Computed values

first intermediate in the aqueous cleavage of the Ge-Ge bond of GeH2(OH)-GeH3 (a cluster model of germanium) by NH2O⁻, 3 further explicit waters, etchant at 1 mol/L, associative path; at this point: adduct
functional: ωB97M-V/SMD//B3LYP-D4
Ge-Ge Wiberg bond order (bond to the leaving group): 0.95
intrinsic atomic orbital charge on the central Ge: 0.70 e
intrinsic atomic orbital charge on the leaving Ge: 0.21 e